Calculated properties

Calculations on a freestanding (111)-oriented HfO₂ thin film 5 cation layers thick, cut from the ferroelectric orthorhombic Pca2_1 phase (bulk polarization along c, N in place of O on the positive termination and H⁺ bound to the negative one, 1 of each per 45 Å² cell) with r2SCAN+rVV10 (remark: not checked against measurements) yield a surface shear stress magnitude along the 7.11 Å cell vector of 0.18 N/m.